DFT results

Task: estimate the r2SCAN+U result for CoMnO4 (C2/c).
Answer: formation energy per atom -1.27 eV per atom

Task: estimate the HSE06+D3 result for Cu$_2$BeSiTe$_4$ (I$\bar{4}$2m).
Answer: formation energy per atom -0.18 eV per atom

Q: What does r²SCAN give for the (010) surface of Zr5Pd5Cu2Au8 (P2/c)?
A: The r²SCAN adsorption energy E$_{ads}$ of molecularly adsorbed H$_2$ is -0.38 eV.

Q: What does r2SCAN+rVV10 give for Hg4Se3S (I-42m)?
A: The formation energy per atom is -0.22 eV per atom.

Q: What does r²SCAN give for BaZr$_4$Ti$_{22}$Tc$_{24}$ (P4/mmm)?
A: The formation energy per atom is -0.45 eV per atom.

Q: What does r²SCAN give for ordered Zr$_{0.5}$Ti$_{0.5}$In (I4/mmm)?
A: The shear modulus of elasticity is 56 GPa and the Young's modulus (Y) is 140 GPa.

Q: What does r²SCAN give for the (001) KY$_2$Bi$_{20}$Cu$_{12}$O$_{24}$Se$_{10}$ surface (P4mm) (remark: on the K side of (001), next to Cu)?
A: The r2SCAN saddle-point energy for CO$_2$ dissociation is -0.20 eV.

Task: estimate the HSE result for Mg3ZnO4 (Pm-3m).
Answer: formation energy per atom -2.46 eV per atom